crystal & space group & method & E_above_hull [meV/atom] & cohesive energy per atom [eV/atom] & ρ [g/cm^3] & formation energy per atom including spin-orbit coupling [eV/atom] \\
\hline
Ca3TeSe2 & Immm, orthorhombic & r2SCAN+rVV10 & 25 & 4.60 & 4.03 & -2.171 \\